DFT results

α-cristobalite SiO<sub>2</sub>(101) with a single-silanol surface concentration of 4.9 × 10¹⁴ cm⁻², reaction O-H* + B(NMe2)3 → O-B(NMe2)2* + HNMe2 (first ligand exchange), slab area 1.63 nm² per cell
functional: r2SCAN+rVV10
E<sub>HOMO</sub> (slab, vs. vacuum, before reaction): -8.31 eV
vacuum-aligned lowest empty level of the slab before the surface reaction: -1.59 eV
outward dipole moment of the cell at the transition state relative to the unreacted surface: 1.06 e Å

hydroxylated monoclinic ZrO<sub>2</sub>(001) with 7.5 bridging OH per nm², etch step *Zr + *OH + HF(g) + HF(g) → *Zr-F + HF(g) + H2O(g) (HF turning OH into H2O, with a second HF as the proton's relay), supercell cross-section 1.07 nm²
functional: r2SCAN+rVV10
HOMO level of the slab before the etch step (E<sub>vac</sub> = 0): -7.10 eV
LUMO level of the slab before the etch step (E<sub>vac</sub> = 0): -2.71 eV
E<sub>HOMO</sub> − E<sub>vac</sub> of the slab (after the step, any gaseous product desorbed): -7.30 eV
slab LUMO energy vs. vacuum after reaction, with any gas-phase product removed: -3.00 eV

1L MoS<sub>2</sub> with a top-layer S vacancy concentration of 1/16, etch step SF4(g) → F (on 3 Mo) + SF3 (near the surface, with no covalent bond to it) (SF4 breaking its S-F bond), supercell cross-section 1.40 nm²
functional: r2SCAN+rVV10
remark: its k-points omit Γ, so the gap may be too wide
HOMO level of the slab before the etch step (E<sub>vac</sub> = 0): -6.07 eV
LUMO level of the slab before the etch step (E<sub>vac</sub> = 0): -4.85 eV

Si0.5Ge0.5(100)-(2×1), with one H on each dimer atom, etch step (*Ge)SiH3 + *Ge-H → *Ge + *Ge + SiH4(g) (SiH4 leaving, with a neighbour's H; once the site has reacted with 2 H2), at the Si that starts bonded to H at 1.48, H at 1.48, H at 1.49 and Ge at 2.39 Å, whose 2.39 Å bond breaks, 1.22 nm² cell
functional: r2SCAN+rVV10
remark: its k-points omit Γ, so the gap may be too wide; one random arrangement of the alloy
HOMO level of the slab before the etch step (E<sub>vac</sub> = 0): -5.09 eV
LUMO level of the slab before the etch step (E<sub>vac</sub> = 0): -3.33 eV

H-saturated Si(001)-(2×1) with in-plane strain ε<sub>xx</sub> = ε<sub>yy</sub> = −3.0%, neutral Ga atom on Si's site, slab area 2.22 nm² per cell
functional: r2SCAN+rVV10
remark: its k-points omit Γ, so the gap may be too wide
highest occupied level of the slab (with Ga in the third atomic layer (between the dimer rows), relative to vacuum): -4.92 eV
lowest unoccupied level of the slab (with Ga in the third atomic layer (between the dimer rows), relative to vacuum): -4.80 eV
highest occupied level of the slab (with Ga in the third atomic layer (under a dimer row), relative to vacuum): -4.97 eV
lowest unoccupied level of the slab (with Ga in the third atomic layer (under a dimer row), relative to vacuum): -4.85 eV

Ge(111):H (1 H per top Ge), etch step (*Ge)2GeF2 + HF(g) + HF(g) → (*Ge)GeF3 + *GeH + HF(g) (HF breaking the Ge-Ge back bond, with a second HF as the proton's relay; once the site has reacted with 1 HF), supercell cross-section 1.25 nm²
functional: r2SCAN+rVV10
remark: its k-points omit Γ, so the gap may be too wide
HOMO level of the slab before the etch step (E<sub>vac</sub> = 0): -5.20 eV
LUMO level of the slab before the etch step (E<sub>vac</sub> = 0): -3.65 eV
E<sub>HOMO</sub> − E<sub>vac</sub> of the slab (after the step, any gaseous product desorbed): -5.45 eV

Si(110):H (1 H per top Si), etch step Cl2(g) → Cl (on the site's neighbour Si) + Cl (on the site's own Si), with the surface's Si-Si parted (the first reaction of Cl2 near the Si-Si back bond of (*Si)(*SiH)2SiH), supercell cross-section 1.25 nm²
functional: r2SCAN+rVV10
remark: its k-points omit Γ, so the gap may be too wide
HOMO level of the slab before the etch step (E<sub>vac</sub> = 0): -5.31 eV
LUMO level of the slab before the etch step (E<sub>vac</sub> = 0): -3.23 eV

β-Si<sub>3</sub>N<sub>4</sub>(0001) slab capped with 6.0 OH/nm² and 6.0 NH/nm², etch step (*N)2(*NH)Si(OH) + H2O(g) + H2O(g) → (*N)2Si(OH)2···*NH2 + H2O(g) (H2O adding across the Si-N back bond (to *NH), with a second H2O as the proton's relay), supercell cross-section 1.50 nm²
functional: r2SCAN+rVV10
remark: one edge is a state of the slab's back; the surface is metastable, as it has a lower form
HOMO level of the slab before the etch step (E<sub>vac</sub> = 0): -6.62 eV
LUMO level of the slab before the etch step (E<sub>vac</sub> = 0): -1.99 eV
E<sub>HOMO</sub> − E<sub>vac</sub> of the slab (after the step, any gaseous product desorbed): -6.14 eV

hydroxylated m-HfO<sub>2</sub>(-111) (2.3 terminal OH nm⁻², 2.3 bridging OH nm⁻²), reaction O-H* + InCl3 → O-InCl2* + HCl (first ligand exchange), slab area 1.31 nm² per cell
functional: r2SCAN+rVV10
E<sub>HOMO</sub> (slab, vs. vacuum, before reaction): -7.02 eV
vacuum-aligned lowest empty level of the slab before the surface reaction: -2.18 eV
energy of the slab's highest occupied state with respect to vacuum after reaction and desorption of any gaseous byproduct: -7.00 eV
energy of the slab's lowest unoccupied state relative to the vacuum level after reaction and removal of any gas-phase product: -3.11 eV

hydroxylated α-Al<sub>2</sub>O<sub>3</sub>(0001), with 15.3 bridging OH per nm², reaction O-H* + Nb(OEt)5 → O-Nb(OEt)4* + EtOH (first ligand exchange), slab area 1.37 nm² per cell
functional: r2SCAN+rVV10
E<sub>HOMO</sub> (slab, vs. vacuum, before reaction): -5.57 eV
vacuum-aligned lowest empty level of the slab before the surface reaction: -0.60 eV
outward dipole moment of the cell at the transition state relative to the unreacted surface: -0.05 e Å

otherwise H-covered Al<sub>0.5</sub>Ga<sub>0.5</sub>N(0001), reaction NH2* + H* → NH3(g) (recombinative desorption) at two neighbouring top atoms (Ga-NH2 and Ga-H), top layer 75% H-covered, surface cell of 1.02 nm²
functional: r2SCAN+rVV10
remark: its k-points omit Γ, so the gap may be too wide; one random arrangement of the alloy; the initial surface has a lower form; the surface rearranged as it relaxed
E<sub>HOMO</sub> (slab, vs. vacuum, before reaction): -7.17 eV
vacuum-aligned lowest empty level of the slab before the surface reaction: -3.45 eV

clean (10-10)-oriented AlN surface, reaction CBr4(g) → CBr3* + Br* (dissociative adsorption; CBr3 goes to the Al atom and Br to the N atom) at two bonded surface atoms (bare Al and bare N), slab area 1.23 nm² per cell
functional: r2SCAN+rVV10
remark: a much lower form of the product may exist; its k-points omit Γ, so the gap may be too wide
energy of the slab's highest occupied state with respect to vacuum after reaction and desorption of any gaseous byproduct: -5.50 eV
energy of the slab's lowest unoccupied state relative to the vacuum level after reaction and removal of any gas-phase product: -3.68 eV